formula  symmetry  case  functional  remark  result
trigonal GaZnMn6Nb2Zr2  P-3m1, No. 164  double counting: fixed, bands: r2scan, kelvin: 600  r2SCAN+DMFT at 600 K with a fixed double counting, paramagnetic  -  charge gap of the paramagnetic DMFT solution 0.0 eV; largest screened local moment along one axis from paramagnetic DMFT 1.00 Bohr magnetons; largest DMFT instantaneous on-site magnetic moment (z component) 2.31 Bohr magnetons
tetragonal Ga5FeLaGe  P4mm, No. 99  double counting: fixed, bands: r2scan, kelvin: 600  r2SCAN+DMFT at 600 K with a fixed double counting, paramagnetic  -  charge gap of the paramagnetic DMFT solution 0.0 eV; largest screened local moment along one axis from paramagnetic DMFT 1.23 Bohr magnetons; largest DMFT instantaneous on-site magnetic moment (z component) 1.97 Bohr magnetons
trigonal IrNi11  P-3m1, No. 164  double counting: fixed, bands: r2scan, kelvin: 600  r2SCAN+DMFT at 600 K with a fixed double counting, paramagnetic  -  charge gap of the paramagnetic DMFT solution 0.0 eV; largest DMFT instantaneous on-site magnetic moment (z component) 1.03 Bohr magnetons
monoclinic Ni2Cu3AgGe2S8  P2, No. 3  double counting: fixed, bands: r2scan, kelvin: 600  r2SCAN+DMFT at 600 K with a fixed double counting, paramagnetic  -  charge gap of the paramagnetic DMFT solution 0.0 eV; largest screened local moment along one axis from paramagnetic DMFT 0.70 Bohr magnetons; largest DMFT instantaneous on-site magnetic moment (z component) 1.10 Bohr magnetons
Ti3Mn2H2  I4/mmm  u: 7.1, j: 1.0, double counting: fixed, bands: r2scan, kelvin: 600  r2SCAN+DMFT at 600 K with U = 7.1 eV, J = 1 eV and a fixed double counting, paramagnetic  -  charge gap of the paramagnetic DMFT solution 0.0 eV; largest screened local moment along one axis from paramagnetic DMFT 1.17 Bohr magnetons; largest DMFT instantaneous on-site magnetic moment (z component) 2.43 Bohr magnetons
tetragonal Al2Mn  I4/mmm, No. 139  double counting: fixed, bands: pbesol, kelvin: 600  PBEsol+DMFT at 600 K with a fixed double counting, paramagnetic  -  charge gap of the paramagnetic DMFT solution 0.0 eV; correlation-induced mass enhancement calculated with DMFT 2.84; linear specific-heat coefficient γ (DMFT, per f.u.) 38.0 mJ/(mol K²); largest screened local moment along one axis from paramagnetic DMFT 1.47 Bohr magnetons; largest DMFT instantaneous on-site magnetic moment (z component) 2.36 Bohr magnetons
Ta2Mn3Fe  P4/mmm  -  PBEsol+DMFT at 600 K with a fixed double counting, paramagnetic  -  charge gap of the paramagnetic DMFT solution 0.0 eV; largest DMFT instantaneous on-site magnetic moment (z component) 2.51 Bohr magnetons; largest screened local moment along one axis from paramagnetic DMFT 2.10 Bohr magnetons
orthorhombic Nb3TiS6  Cmc21, No. 36  double counting: fixed, bands: pbesol, kelvin: 600  PBEsol+DMFT at 600 K with a fixed double counting, paramagnetic  -  charge gap of the paramagnetic DMFT solution 0.0 eV; correlation-induced mass enhancement calculated with DMFT 1.62; linear specific-heat coefficient γ (DMFT, per f.u.) 23.5 mJ/(mol K²); largest screened local moment along one axis from paramagnetic DMFT 0.65 Bohr magnetons; largest DMFT instantaneous on-site magnetic moment (z component) 1.67 Bohr magnetons
trigonal Fe7Nb4Ge  P-3m1, No. 164  double counting: fixed, bands: pbesol, kelvin: 600  PBEsol+DMFT at 600 K with a fixed double counting, paramagnetic  -  charge gap of the paramagnetic DMFT solution 0.0 eV; correlation-induced mass enhancement calculated with DMFT 2.12; linear specific-heat coefficient γ (DMFT, per f.u.) 122.2 mJ/(mol K²); largest screened local moment along one axis from paramagnetic DMFT 0.99 Bohr magnetons; largest DMFT instantaneous on-site magnetic moment (z component) 2.04 Bohr magnetons
tetragonal Pd2Fe4Ba3As6  I4/mmm, No. 139  double counting: fixed, bands: r2scan, kelvin: 600  r2SCAN+DMFT at 600 K with a fixed double counting, paramagnetic  -  charge gap of the paramagnetic DMFT solution 0.0 eV
florenskyite (FeTiP)  -  double counting: fixed, bands: r2scan, kelvin: 600  r2SCAN+DMFT at 600 K with a fixed double counting, paramagnetic  -  charge gap of the paramagnetic DMFT solution 0.0 eV
tetragonal Mn4W3Ti  P-4m2, No. 115  double counting: fixed, bands: r2scan, kelvin: 600  r2SCAN+DMFT at 600 K with a fixed double counting, paramagnetic  -  charge gap of the paramagnetic DMFT solution 0.0 eV; largest screened local moment along one axis from paramagnetic DMFT 1.41 Bohr magnetons
monoclinic V8MgO20  Pm, No. 6  -  PBEsol+DMFT at 600 K, paramagnetic  probably too wide  charge gap of the paramagnetic DMFT solution 0.4 eV
hexagonal Nb2Ta3NiN6  P-6m2, No. 187  double counting: fixed, bands: r2scan, kelvin: 600  r2SCAN+DMFT at 600 K with a fixed double counting, paramagnetic  -  charge gap of the paramagnetic DMFT solution 0.0 eV; correlation-induced mass enhancement calculated with DMFT 1.30; largest screened local moment along one axis from paramagnetic DMFT 0.30 Bohr magnetons; largest DMFT instantaneous on-site magnetic moment (z component) 1.57 Bohr magnetons
orthorhombic Al2Mn3B3  Cmcm, No. 63  double counting: fixed, bands: pbesol, kelvin: 600  PBEsol+DMFT at 600 K with a fixed double counting, paramagnetic  -  charge gap of the paramagnetic DMFT solution 0.0 eV; correlation-induced mass enhancement calculated with DMFT 2.17; linear specific-heat coefficient γ (DMFT, per f.u.) 52.5 mJ/(mol K²); largest screened local moment along one axis from paramagnetic DMFT 0.91 Bohr magnetons; largest DMFT instantaneous on-site magnetic moment (z component) 2.07 Bohr magnetons
triclinic AlMo2Ge3  P1, No. 1  -  PBEsol+DMFT at 600 K with a fixed double counting, paramagnetic  -  charge gap of the paramagnetic DMFT solution 0.0 eV; correlation-induced mass enhancement calculated with DMFT 1.14; linear specific-heat coefficient γ (DMFT, per f.u.) 5.9 mJ/(mol K²); largest DMFT instantaneous on-site magnetic moment (z component) 1.75 Bohr magnetons; largest screened local moment along one axis from paramagnetic DMFT 0.15 Bohr magnetons
TiFe3Ga2  P-3m1  double counting: fixed, bands: r2scan, kelvin: 600  r2SCAN+DMFT at 600 K with a fixed double counting, paramagnetic  -  charge gap of the paramagnetic DMFT solution 0.0 eV; largest screened local moment along one axis from paramagnetic DMFT 0.88 Bohr magnetons; largest DMFT instantaneous on-site magnetic moment (z component) 1.94 Bohr magnetons
orthorhombic FeTiSi  Pnma, No. 62  double counting: fixed, bands: pbesol, kelvin: 600  PBEsol+DMFT at 600 K with a fixed double counting, paramagnetic  -  charge gap of the paramagnetic DMFT solution 0.0 eV; correlation-induced mass enhancement calculated with DMFT 1.30; linear specific-heat coefficient γ (DMFT, per f.u.) 3.0 mJ/(mol K²); largest screened local moment along one axis from paramagnetic DMFT 0.10 Bohr magnetons; largest DMFT instantaneous on-site magnetic moment (z component) 1.68 Bohr magnetons
hexagonal Bi5MnLa3  P63/mcm, No. 193  -  r2SCAN+DMFT at 600 K with a fixed double counting, paramagnetic  -  charge gap of the paramagnetic DMFT solution 0.0 eV; largest DMFT instantaneous on-site magnetic moment (z component) 3.84 Bohr magnetons; largest screened local moment along one axis from paramagnetic DMFT 3.72 Bohr magnetons
trigonal Al3Pd2Fe  P-3m1, No. 164  double counting: fixed, bands: r2scan, kelvin: 600  r2SCAN+DMFT at 600 K with a fixed double counting, paramagnetic  -  charge gap of the paramagnetic DMFT solution 0.0 eV; largest screened local moment along one axis from paramagnetic DMFT 0.74 Bohr magnetons; largest DMFT instantaneous on-site magnetic moment (z component) 1.69 Bohr magnetons
monoclinic AgLi2SiO4  C2/c, No. 15  double counting: following, kelvin: 600  r2SCAN+DMFT at 600 K, paramagnetic  -  charge gap of the paramagnetic DMFT solution 1.4 eV; largest screened local moment along one axis from paramagnetic DMFT 0.66 Bohr magnetons; largest DMFT instantaneous on-site magnetic moment (z component) 0.83 Bohr magnetons
Mn3BC  Cmcm  double counting: fixed, bands: r2scan, kelvin: 600  r2SCAN+DMFT at 600 K with a fixed double counting, paramagnetic  -  charge gap of the paramagnetic DMFT solution 0.0 eV; long-time local moment from DMFT 1.39 Bohr magnetons; DMFT local moment μ_loc (instantaneous) 2.36 Bohr magnetons
orthorhombic GaNb6C4  Cmcm, No. 63  -  PBEsol+DMFT at 600 K with a fixed double counting, paramagnetic  -  charge gap of the paramagnetic DMFT solution 0.0 eV; correlation-induced mass enhancement calculated with DMFT 1.10; linear specific-heat coefficient γ (DMFT, per f.u.) 11.6 mJ/(mol K²); largest DMFT instantaneous on-site magnetic moment (z component) 1.68 Bohr magnetons; largest screened local moment along one axis from paramagnetic DMFT 0.10 Bohr magnetons
tetragonal Pt2VTi  I4/mmm, No. 139  double counting: fixed, bands: r2scan, kelvin: 600  r2SCAN+DMFT at 600 K with a fixed double counting, paramagnetic  -  charge gap of the paramagnetic DMFT solution 0.0 eV; largest screened local moment along one axis from paramagnetic DMFT 0.80 Bohr magnetons